Computed values

PBEsol gives monoclinic Sr2Mg2Rh (P2_1/m, no. 11) (wavelength: 633, thickness: 10) a least plasma energy over polarisations of 2.42 eV, a ratio of the second-greatest to the greatest of the three principal plasma energies of 0.82, a reflectance at 633 nm of 58 %, a plasmonic quality −ε1/ε2 at 633 nm of 0.62, a lightness L* of 80 and a redness a* of -1.

r²SCAN predicts that tetragonal K2Ag2Cl (P4/mmm, no. 123) has a least plasma energy over polarisations of 0.88 eV, a share of sunlight that a flat surface absorbs of 38 %, a plasmonic quality −ε1/ε2 at 633 nm of 4.23, a reflectance at 633 nm of 69 % and a transmittance of daylight through a film 10 nm thick of 86 %.

r2SCAN+rVV10 predicts that orthorhombic LiTe (Cmcm, no. 63) has a least plasma energy over polarisations of 0.28 eV, a share of sunlight that a flat surface absorbs of 54 %, a plasmonic quality −ε1/ε2 at 633 nm of 3.30 and a reflectance at 633 nm of 39 %.

r²SCAN predicts that SrPt3B2 (P6/mmm) has a least plasma energy over polarisations of 3.49 eV, a share of sunlight that a flat surface absorbs of 39 %, a plasmonic quality −ε1/ε2 at 532 nm of 0.37, a reflectance at 532 nm of 58 %, a transmittance of daylight through a film 10 nm thick of 32 % and a contrast of the reflectance between polarisations at 532 nm of 35 points.

r²SCAN gives orthorhombic KPt2B2 (Cmcm, no. 63) a least plasma energy over polarisations of 1.08 eV, a share of sunlight that a flat surface absorbs of 69 %, a plasmonic quality −ε1/ε2 at 633 nm of 0.00, a reflectance at 633 nm of 15 % and a transmittance of daylight through a film 10 nm thick of 84 %.

r2SCAN+rVV10 predicts that BaAc2Te3S3 (Pmmn) has a least plasma energy over polarisations of 0.11 eV, a share of sunlight that a flat surface absorbs of 42 %, a plasmonic quality −ε1/ε2 at 1064 nm of 6.36, a reflectance at 1064 nm of 70 %, a transmittance of daylight through a film 10 nm thick of 89 % and a contrast of the reflectance between polarisations at 1064 nm of 74 points.

PBEsol predicts that tetragonal BaIn2Ga2 (I4/mmm, no. 139) (wavelength: 300, thickness: 10) has a least plasma energy over polarisations of 2.93 eV, a reflectance at 300 nm of 67 %, a plasmonic quality −ε1/ε2 at 300 nm of 1.15, a lightness L* of 84, a redness a* of -2 and a yellowness b* of -2.

PBEsol gives tetragonal CaPd2Sn2 (P-4m2, no. 115) (wavelength: 633, thickness: 10) a least plasma energy over polarisations of 3.89 eV, a reflectance at 633 nm of 72 %, a plasmonic quality −ε1/ε2 at 633 nm of 1.37, a lightness L* of 84, a redness a* of -3 and a yellowness b* of 26.

r²SCAN gives cubic LuAgPb (F-43m, no. 216) (wavelength: 633, thickness: 10) a least plasma energy over polarisations of 1.77 eV, a reflectance at 633 nm of 52 %, a plasmonic quality −ε1/ε2 at 633 nm of 0.00, a lightness L* of 77, a redness a* of 2 and a yellowness b* of -2.

r²SCAN gives monoclinic Ag2Cu2Ga6O9 (P2_1/m, no. 11) (wavelength: 633, thickness: 10) a least plasma energy over polarisations of 0.09 eV, a ratio of the second-greatest to the greatest of the three principal plasma energies of 0.95, a width of the clear window above the lowest plasmon of 0.00 eV, a reflectance at 633 nm of 54 %, a plasmonic quality −ε1/ε2 at 633 nm of 1.31 and a lightness L* of 57.

r2SCAN+rVV10 gives hexagonal Zr2N2Po (P6_3/mmc, no. 194) a least plasma energy over polarisations of 1.62 eV, a share of sunlight that a flat surface absorbs of 64 %, a plasmonic quality −ε1/ε2 at 633 nm of 0.00 and a reflectance at 633 nm of 30 %.

r²SCAN predicts that hexagonal Y5Si3 (P6_3/mcm, no. 193) (wavelength: 633, thickness: 10) has a least plasma energy over polarisations of 1.73 eV, a reflectance at 633 nm of 47 %, a plasmonic quality −ε1/ε2 at 633 nm of 0.00, a lightness L* of 73, a redness a* of 2 and a yellowness b* of -2.